First-principles data

Formula  Space group  Case  Functional  Result
Ge6SSe4Te  P3m1  neutral S-on-Se antisite (site 2 of 4), 36-atom cell  hybrid DFT (HSE06)  average nearest-neighbor outward relaxation at the defect site -0.038 angstrom; maximum displacement of a host atom from its unrelaxed position 0.076 angstrom
Cr3N  P6322  (11-20) surface, 4.6 Å film  PET-OMat-S (machine-learned potential)  surface energy 2.53 J/m2
TiPdZn2  F-43m  neutral Pd-on-Zn antisite (next to 4 Pd and 4 Zn), 32-atom cell, from the pure elements  DFT (PBEsol)  E$_{form}$ 0.01 eV
ilmenite cadmium metastannate  R-3  -  DFT (PBEsol)  V/N 13.1 Å³ per atom
Ge$_{2}$CSn$_{3}$Si$_{2}$  Cm  -  DFT (r2SCAN)  crystallographic density D$_{x}$ 5.222 g/cc; avg. NN distance r$_{NN}$ 2.226 angstrom; lattice constant a 7.988 angstrom; cell length b 8.071 angstrom; c-axis lattice parameter 6.852 angstrom; lattice angle β of the conventional cell 124.9 deg
KBaSb(110)  F-43m  film 11.5 angstroms in thickness  hybrid DFT (HSE06)  surface energy 0.34 J/m2
MoW$_{5}$Ir$_{4}$Ni$_{2}$  Cm  -  DFT (PBEsol)  V/N 14.3 Å³ per atom
BeZnGe$_{2}$As$_{4}$  I-42m  -  DFT (PBEsol)  ΔE$_{f}$ -0.13 eV atom⁻¹
GaBiTe$_{2}$  R-3m  -  DFT (r2SCAN)  lattice constant a 4.454 angstrom; c-axis lattice parameter 21.73 angstrom; crystallographic density D$_{x}$ 7.125 g/cc; avg. NN distance r$_{NN}$ 3.132 angstrom; separation of the closest pair of atoms 3.119 angstrom
Cs$_{2}$SeF$_{4}$Cl$_{2}$(101)  I4/m  film 11.6 angstroms in thickness  hybrid DFT (HSE06)  calculated energy gap 4.05 eV
LiPdH  P4/mmm  neutral V$_{\mathrm{Li}}$, 48-atom simulation cell, with respect to the elemental phases  DFT (PBEsol)  E$_{form}$ 1.12 eV
NbMo  P4/nmm  -  rVV10  DOS within ~0.2 eV of E$_{F}$ 0.633 states/eV per atom